1. monoclinic C6H4BrCu2N5 (Cc): r2SCAN+rVV10 E_f 0.06 eV/atom
2. YMg14Zr (P-6m2): r²SCAN E_f 0.04 eV/atom
3. cubic tantalum copper nitride (Ta3Cu2N) (P4_132): r²SCAN E_f -0.48 eV/atom
4. Pb2HgCl4 (C2/m): r2SCAN+rVV10 E_f -1.12 eV/atom